Simulation summary

formula; space group; system; theory; remark; result
orthorhombic AsHgS3Tl; Cmce, No. 64; Au_Hg center, 1 in 4; HSE06; doubtful: it includes the strain energy of another functional's geometry; substitution energy E_sub 1.23 eV
tetragonal Mg3ScY2; P4/mmm, No. 123; (1 1 0)-oriented surface, 7.8 Å film; mTASK; -; vacuum work function 3.39 eV
orthorhombic O2PdRb2; Cmc2_1, No. 36; (0 1 0)-oriented surface, 22.3 Å film; WC; -; electron affinity (EA) 0.54 eV
orthorhombic titanium aluminide; Pmma, No. 51; Hf_Ti center (next to 6 Al and 6 Ti), 1 in 16; r2SCAN; -; "lattice constant a 5.840 Å; cell length b 3.921 Å; c lattice constant 5.735 Å; doped-site bond distance d_avg, averaged over the 12 nearest neighbours 2.882 Å; change in cell volume per atom 1.032 %"
Ba2ZnSn; Fm-3m; -; MACE-MPA-0+D3(BJ) (machine-learned potential); -; "Hill shear modulus 18.22 GPa; aggregate Young's modulus Y (VRH) 45.10 GPa; c11 46.84 GPa; c12 19.63 GPa; c44 22.15 GPa; isotropic Poisson ratio (VRH) 0.238"
CrNi4; I4/m; -; optB88-vdW; -; N(E) within ~0.2 eV of EF 1.230 states/eV per atom
Hf5CuSb3; P63/mcm; neutral Hf vacancy (7-fold site), 36-atom cell, from the pure elements; HSE06; doubtful: it includes the strain energy of another functional's geometry; defect formation enthalpy ΔHf 1.55 eV
tetragonal Hf2Ir; I4/mmm, No. 139; (1 0 0)-oriented surface, 6.5 Å film; r2SCAN; -; surface formation energy 2.53 J m⁻²